Computed values

Q: What does r2SCAN+rVV10 give for a surface Cu atom (bonded to 9 Cu, and to S of the adsorbate; 0.1 Å above the adsorbate-free surface's top heavy atom; one of 2 alike) beside intact adsorbed Me2S2 on bare Cu(111) surface (coverage 1.14 per nm²) (remark: at best metastable, as a reacted form is lower)?
A: The shortest bond length Cu-Cu is 2.50 Å, the longest bond length Cu-Cu is 2.61 Å and the bond length Cu-S (to the adsorbate) is 2.31 Å.